First-principles data

formula & theory & result \\
\hline
ThNiSn (110) [F$\bar{4}$3m]/ZnF$_{2}$ (110) [P4$_{2}$/mnm] interface, lattice match 2 & r²SCAN+rVV10 & work of separation per unit area 1.41 J/m²; shortest nearest-neighbour distance across the interface 2.26 Å; interface dipole -1.68 eV \\
R-3c Ga2O3(0001) on R-3m GeSb2Te4(0001) & r²SCAN+rVV10 with HSE06 band edges & valence band offset of Ga$_{2}$O$_{3}$ with respect to GeSb$_{2}$Te$_{4}$ -2.23 eV; conduction band offset of Ga$_{2}$O$_{3}$ with respect to GeSb$_{2}$Te$_{4}$ 2.18 eV \\
SrFI on ZrSe2 & r²SCAN+rVV10 & interfacial binding energy (E$_{b}$) 10.7 meV/Å²; interlayer distance d 3.62 Å; interface dipole -0.110 eV \\
RbLaSe$_{2}$ (10$\bar{1}$1) [R$\bar{3}$m]/Pr$_{2}$O$_{3}$ (0001) [P$\bar{3}$m1] interface, lattice match 3 & r²SCAN+rVV10 & work of separation per unit area 0.695 J/m²; shortest nearest-neighbour distance across the interface 2.23 Å; interface dipole -0.298 eV \\
Pt$_{2}$Si/Si (100) stack, with interfacial Mo & r²SCAN & specific interface energy γ$_{i}$ 0.720 J/m² \\
ZnAs (100) [Pbca]/La$_{2}$Sn$_{2}$O$_{7}$ (100) [Fd$\bar{3}$m] interface & r²SCAN+rVV10 & shortest nearest-neighbour distance across the interface 1.80 Å \\
RuTe$_{2}$ (100) [Pa$\bar{3}$] on a BaSe (100) [Fm$\bar{3}$m] substrate & r²SCAN+rVV10 with HSE06 band edges & valence band offset of RuTe$_{2}$ with respect to BaSe -0.0162 eV; conduction band offset of RuTe$_{2}$ with respect to BaSe -1.98 eV \\
Pnnm Pd2B(110) on Fd-3m ZnAl2S4(111) & r²SCAN+rVV10 & shortest nearest-neighbour distance across the interface 2.37 Å; interface dipole -0.240 eV \\